First-principles data

Task: estimate the HSE06 result for NbRhO4 (C2/m).
Answer: computed band-gap energy 2.55 eV

Task: estimate the HSE06 result for Th2Tl3NaTe6 (C2/m).
Answer: computed band-gap energy 1.57 eV

Q: What does DD-r²SCANH with spin-orbit coupling give for stannite CuZn2InS4 (I-42m)?
A: The computed band-gap energy is 2.31 eV.

Task: estimate the an optimally tuned hybrid with spin-orbit coupling result for NaGaO2 (Pna21).
Answer: computed band-gap energy 6.08 eV

Q: What does PBE0 give for Dy4CaRaO8 (Pmc21) (remark: 4f levels left out)?
A: The computed band-gap energy is 5.78 eV.

Q: What does DD-r²SCANH give for TiSc2O5 (Amm2)?
A: The computed band-gap energy is 5.71 eV.

Q: What does HSE06+D3 give for Cu2GeTe2Se (Cmc21)?
A: The computed band-gap energy is 0.60 eV.

Task: estimate the r²SCANh result for Sn2TiO6 (P42/mnm).
Answer: computed band-gap energy 3.22 eV

Task: estimate the HSE06 result for ZrCuKTe3 (Pnma).
Answer: computed band-gap energy 0.64 eV

Task: estimate the HSE06 result for rhombohedral MnNiLa2O6.
Answer: computed band-gap energy 2.66 eV
In experiments on MnNiLa2O6 (phase not stated), the band gap is 1.08 eV (direct).

Task: estimate the DD-RSH-CAM with spin-orbit coupling result for BiYCaSrO6 (P-1).
Answer: computed band-gap energy 5.20 eV

Task: estimate the HSE06 result for CdPb3Se4 (Cmmm) (remark: without spin-orbit coupling).
Answer: computed band-gap energy 0.38 eV

Task: estimate the r2SCAN result for Sc5Ge4 (Cmce).
Answer: computed band-gap energy 0.00 eV

Task: estimate the HSE06 result for ZnCuAgSiTe4 (I-4).
Answer: computed band-gap energy 1.01 eV

Task: estimate the HSE06 result for PbCd2O4 (Imma).
Answer: computed band-gap energy 1.20 eV
Measurements on PbCd2O4 (amorphous) find an optical gap of 1.8 eV.

Task: estimate the r2SCAN result for Ni2Mn (Cmmm).
Answer: computed band-gap energy 0.00 eV

Q: What does HSE06 give for Ag2SnCl6 (Pnnm)?
A: The computed band-gap energy is 2.85 eV.

Task: estimate the r2SCAN result for GaPtHo (Pnma) (remark: 4f levels left out).
Answer: computed band-gap energy 0.00 eV

Q: What does HSE06 give for Al2CaSe2S2 (R-3m)?
A: The computed band-gap energy is 2.80 eV.

Q: What does r2SCAN give for GaSiO3 (P1)?
A: The computed band-gap energy is 3.98 eV.

Q: What does HSE06 give for MgCrP2O7 (C2)?
A: The computed band-gap energy is 4.16 eV.

Q: What does an optimally tuned hybrid with spin-orbit coupling give for ZnAl2O4 spinel (Fd-3m)?
A: The computed band-gap energy is 7.53 eV.

Q: What does HSEsol give for Nb2RbPS10 (Pc)?
A: The computed band-gap energy is 2.50 eV.

Task: estimate the HSE06 result for Pd4Rb3F12 (R-3m).
Answer: computed band-gap energy 0.00 eV

Q: What does r2SCAN give for antiperovskite InTi3C (Pm-3m)?
A: The computed band-gap energy is 0.00 eV.

Task: estimate the r²SCAN+rVV10 result for Cu2Se3 (Fdd2).
Answer: computed band-gap energy 0.00 eV

Q: What does DD-r²SCANH with spin-orbit coupling give for beta-Sr2SiO4?
A: The computed band-gap energy is 8.18 eV.

Task: estimate the QSGW result for chalcopyrite SnMgAs2.
Answer: computed band-gap energy 1.69 eV

Q: What does HSE06 give for Ga5As3Te3 (Cm)?
A: The computed band-gap energy is 0.18 eV.

Q: What does HSE06 give for PaCF (C2/m)?
A: The computed band-gap energy is 0.79 eV.

Task: estimate the HSE06 result for PrSr2SbO6 (P21/c) (remark: 4f levels left out).
Answer: computed band-gap energy 5.47 eV

Q: What does HSE06+D3 give for AlSe (R3m)?
A: The computed band-gap energy is 1.70 eV.